Simulation summary

[r²SCAN] amorphous InGaZnO4 with a low mass density of 4.75 g cm⁻³, Ga atom (bonded to 4 O; 2.47 Å from the defect) at interstitial H (charge -1; as a hydroxyl; nearest metals Ga at 2.5 Å, Zn at 2.5 Å, Ga at 2.9 Å, Zn at 2.9 Å and Zn at 3.2 Å) (remark: such values missed their lab check; a learned potential made the glass; metals trap two of the electrons, and in HSE06 such forms are almost never as stable as charge +1; includes a lasting rearrangement of the glass): ⁷¹Ga C_Q = 18.3 MHz, η_Q = 0.41